hexagonal BeLiAs [P-6m2] / LDA (VWN)+SOC / density of states within about 0.2 eV of the Fermi energy: 0.197 states/eV per atom / mean Fermi velocity ⟨vF⟩: 11.41 10⁵ m/s
cubic ordered Sr₀.₅Ca₀.₅Cd [Fm-3m], fixed SrCaAg₂ cell / r2SCAN meta-GGA / density of states within about 0.2 eV of the Fermi energy: 0.626 states/eV per atom / mean Fermi velocity ⟨vF⟩: 6.511 10⁵ m/s / ħω_p (directional average): 5.494 eV / direction-averaged resistivity scaling figure of merit (ρ0λ): 12.22 10⁻¹⁶ Ω m²